2-atom Sb cluster on α-SiO2(101) (cristobalite) with a surface F density of 4.9 nm⁻², minimum-energy surface-parallel geometry by r2SCAN+rVV10 -> minimum Sb-Sb interatomic distance in the cluster 2.48 Å, min. distance to a surface oxygen atom 3.62 Å, net atomic charge summed over the cluster, Bader method 0.07 e, net Hirshfeld spin moment of the cluster 0.0 μB, cluster adhesion energy referenced to the unrelaxed gas-phase cluster in its supported shape (positive means bound) 0.27 eV
a-HfO2 (6.7 OH/nm²), reaction [C6H13S]* + Hf(NMe2)4 → NMe2* + [C6H13S]Hf(NMe2)3 (Hf(NMe2)4 = tetrakis(dimethylamido)hafnium) at a full inhibitor layer of hexanethiol (bound by HexSH + OH* → C6H13S* + H2O; 4.2 per nm²), less one molecule per cell,, 1.19 nm² supercell by optB88-vdW//r2SCAN+rVV10 (remark: not checked against measurements; in the adsorbed product the ligand only bridges to the surface; one patch of a glass that a learned potential made) -> ΔE_rxn (separated reactants → adsorbed products) -0.07 eV
gaseous LaI2, name: lanthanum diiodide by r2SCAN-D4//ωB97X-D3(BJ) -> vertical ionization potential 5.89 eV
the gas-phase dissociative electron attachment e⁻ + TeOBr → TeBr⁻ + O by r2SCAN-D4//ωB97X-D3(BJ) (remark: not checked against measurements) -> 0 K thermochemical limit for the reaction 1.54 eV
a single Ru adatom on Ta(110) with Au in a quarter of its top layer by r2SCAN+rVV10 (remark: the added element's arrangement is assumed) -> nearest-neighbor Ta distance at the saddle point of the minimum-barrier hop 2.27 Å, Δz from the clean surface's topmost atom, at the saddle point of the hop with the lowest activation energy 1.75 Å, Bader charge at the transition state for the most favourable hop -0.59 e, magnitude of the adatom's Hirshfeld spin moment at the transition state of the lowest-barrier hop 0.00 μB
polar orthorhombic ZrO2 with Ge substituting for 6.25% of the cations, (111)-oriented film at +1% biaxial strain, single Zr30Ge2O64 special quasirandom structure, lowest unconstrained polarization-switching path found for 32 formula units by PBEsol (remark: not checked against measurements; the path passes a structure below both polar states) -> switching barrier Eb 7.9 meV per formula unit
antipolar orthorhombic (Pbca) Hf0.5Zr0.5O2 with La on 12.5% of the cation sites, Ge on 6.25% of the cation sites and compensating vacancies on 3.12% of the O sites, stress-free, one quasi-random Hf13Zr13La4Ge2O62 cell by r2SCAN+rVV10 (remark: not checked against measurements) -> ΔE vs. Pca2_1 2.4 meV per formula unit
interstitial hydrogen in amorphous Ga2O3, site average by r2SCAN (remark: a learned potential made the glass; not checked against measurements; the RPA puts such levels lower in energy) -> (+/-) charge transition level below the CBM -0.27 eV, (+1/-1) charge transition level below the conduction band minimum, after any downhill hop in each charge state -0.27 eV, +1/-1 charge-state transition level measured downward from the CBM (non-hydride configurations excluded at -1) -0.39 eV
homogeneous gas reaction SiH(CH3)3 + O → SiH(CH2)(CH3)2 + OH (abstraction by O) by PW6B95-D3(BJ)//ωB97X-D3(BJ) (remark: the same calculation in ωB97M-V missed its lab check on activation energies) -> activation enthalpy at 298 K relative to the separated reactants on the triplet surface 7.3 kJ/mol
amorphous Si3N4 with 4.3 NH2 and 4.3 NH per nm², bis(ethylcyclopentadienyl)ruthenium adsorbed on a full inhibitor layer of hexafluoroacetylacetone (enol) (bound by Hhfac + NH2* → C5HO2F6* + NH3; 1.7 per nm²), 1.16 nm² cell by transition-state theory on rev-vdW-DF2//r2SCAN+rVV10 (remark: not checked against measurements; one patch of a glass that a learned potential made; the slab has a lower form; with estimated vibrations) -> lg(k_des/s⁻¹), molecular desorption, T = 150 °C 12.8
Ru(0001) surface with a 1/4 ML p(2×2) oxygen adlayer in hcp hollow sites, C atom (in C3H9Si; bonded to 3 H and Si; one of 3 alike) of the adsorbed product of the step SiMe3(NMe2) → SiMe3* + NMe2*, areal coverage of 0.99 per square nanometer by PBEsol ΔSCF on r2SCAN+rVV10 geometries (remark: not checked against measurements; the product may have lower forms; the hole is probably overscreened in this small cell) -> C 1s core-level shift vs. C bound to 3 H and Si in gas-phase DMATMS after adding the work function of the adsorbate-free surface -0.33 eV
hydrogenated amorphous silicon carbonitride (SiCN:H) with 21% H (modelled as Si46N32C26H28), reaction Si-C + HF → Si-F + H-C of one molecule with one Si-C bond, at one 1.91 Å bond picked for a low product, with the attacked Si bonded to 2 N and 2 C, and the leaving C to 1 H and 3 Si at angles of 84°, 114° and 122° to the bond, at the transition state by r2SCAN+rVV10 (remark: the glass is a bond-switching model) -> Bader charge on the attacked Si atom 2.97 e, Bader charge on the leaving C atom -1.98 e, net atomic charge of the molecule's F from Bader analysis -0.79 e, transferred-H Bader charge 0.52 e
amorphous InGaZnO4 (a-InGaZnO4), O atom (of those within 4 Å) whose 1s level changes most at an O vacancy holding one H (charge -1; with two electrons trapped on metals) by r2SCAN ΔSCF (remark: not checked against measurements; a learned potential made the glass; without the cell's charged background, about 0.2 eV higher per unit of positive charge; some sites may ionize in a larger cell; some sites aren't minima in HSE06; some sites include a lasting rearrangement of the glass; most sites are probably less stable than at charge +1) -> average O 1s binding energy shift of the 5 O atoms coordinated by 2 In, 1 Ga and 1 Zn, with respect to the O average in the defect-free film 0.25 eV, average O 1s binding energy shift of the 3 O atoms coordinated by 1 In, 1 Ga and 1 Zn, with respect to the O average in the defect-free film -0.52 eV, mean core-level binding-energy shift ΔEB of O 1s (5 sites bonded to 1 In and 3 Zn, zero at the O average of the defect-free film) -0.81 eV
the Σ21 (4-21)[11-2] symmetric tilt grain boundary in bcc Nb by PBEsol (remark: not checked against measurements) -> separation energy 3.92 J/m²
surface step H2O* + F* → HF* + OH* on the (110) face of tungsten by RPBE//rev-vdW-DF2 (remark: a lower minimum lies just before the saddle) -> activation barrier with respect to the separately adsorbed reactants 0.54 eV
pair of neutral Si and Cd atoms in vacuum, lowest-energy spin-unrestricted solution found by scalar-relativistic r2SCAN -> 2M_S at R = 0.2 Å 2, 2M_S at R = 0.25 Å 2, 2M_S at R = 0.3 Å 2, 2M_S at R = 0.35 Å 0.00, 2M_S at R = 0.4 Å 0.00, 2M_S at R = 0.45 Å 0.00